compound  symmetry  functional  result
Mn24Al5  I-43m, cubic  DFT (r2SCAN)  average volume per atom 14 Å³/atom
La4Ni3Sn4  R3, rhombohedral  DFT (r2SCAN)  formation enthalpy -0.5 eV atom⁻¹
Sm2Ru5Ga9(110) slab  I4/mmm, tetragonal  DFT (r2SCAN)  surface energy γ 1.6 J/m²
AcGaO3  Pm-3m, cubic  DFT (r2SCAN)  elastic shear modulus 113 GPa; elastic modulus (E) 283 GPa